DFT results

Q: What does DFT (PBEsol) give for vacancy-mediated diffusion of substitutional Zr paired with a vacancy on the Al sublattice along the Σ3 (112)[1-10] symmetric tilt boundary of CsCl-type IrAl (remark: not checked against measurements)?
A: The segregation energy relative to the same defect in bulk IrAl (negative = favourable) is -0.73 eV.